DFT results

[r2SCAN+rVV10] MgGaAlTe3Se [P1]: volume = 30.3 Å³ per atom
[r2SCAN+rVV10] Rb2AsCl3F2 [P-1]: volume = 24.0 Å³ per atom
[r2SCAN meta-GGA] Ba3CdIrO6 [R-3c]: volume = 16.1 Å³ per atom
[r2SCAN meta-GGA] MgHfCoRh [F-43m]: volume = 15.3 Å³ per atom